Os/Cu(111) (single adatom) by r2SCAN+rVV10 -> minimum adatom–Cu distance in the ground-state adsorption geometry 2.35 Å, height above the topmost atom of the clean surface at the most stable adsorption site 1.78 Å, Bader partial charge at the energetically preferred site -0.15 e, unsigned Hirshfeld spin moment of the adatom in its ground-state adsorption site 2.58 μB, hcp−fcc hollow-site energy difference 0.016 eV